Calculated properties

With HSE06 at r²SCAN's lattice, we obtain for C on Si's site next to Ti on Si's site in β-Si3N4 in P63/m (charge -2, C1 symmetry, local vibrational mode: the 2nd highest of 2 found about its light atoms, in a phonon gap) (remark: its lab check passed, but had no case like this; the ground state's spin is unsure; the defect has a further local mode, which wasn't calculated; further local modes may be missing; may lie within the host's longitudinal optical band) a harmonic wavenumber of 774 cm-1.
Calculations on the band of the bend of OH bonded to two Al (one mode per cell) at the reacting site after the step O-HfCl3* + H2O → O-HfCl2(OH)* + HCl (earlier: HfCl4 binds at O-H and loses Cl as HCl) on hydroxylated α-Al2O3(0001) (15.3 bridging OH/nm²) (simulation cell of 1.4 nm²) with rev-vdW-DF2 (remark: such values missed their lab check in r2SCAN+rVV10; the product may have lower forms) yield a harmonic wavenumber of 955 cm-1.
Calculations on the band of the bend of SiH bonded to Si (mixed with the bend of SiH bonded to three Si; one mode per cell) at the reacting site after the step SiH2CH3* → SiH* + CH4(g) (at two bonded surface atoms (Si-SiH2CH3 and Si-H)) on H/Si(110) (H-capped everywhere but the reacting site) (simulation cell of 1.3 nm²) with rev-vdW-DF2 (remark: the product may have lower forms) yield a harmonic wavenumber of 601 cm-1.
Calculations on a pair made of substitutional carbon on the oxygen site and substitutional carbon on the oxygen site in α-quartz silica in P3221, no. 154 (charge -1, C1 symmetry, local vibrational mode: the highest of 2, shared by the defect's C and C, in a phonon gap) with PBEsol at r²SCAN's lattice (remark: its lab check passed, but had no case like this) yield a harmonic wavenumber of 1005 cm-1.